Computed values

According to DFT-r2SCAN, the lanthanum rhenium oxide La$_{6}$ReO$_{12}$ (R$\bar{3}$) has a m$_{n}$* parallel to the (001) plane of 17 m_e and an electron effective mass along c of 12 m_e.

At the DFT-HSE06 level, orthorhombic perovskite CaCoO$_{3}$ shows a theoretical VBM–CBM gap of 0.44 eV.